HSE06 on r2SCAN+rVV10 geometries predicts that vacancy-compensated Sc-doped ZnO in the layered hexagonal phase, kept flat, with 4.17% Sc and 2.08% vacancies per cation site (stress-free, one quasi-random Zn45Sc2O48 cell) (remark: not checked against measurements) has a ΔE_VBM with respect to the wurtzite phase (aligned at anion sites) of -0.21 eV and a conduction band minimum relative to that of the wurtzite phase, anion-aligned of 0.05 eV.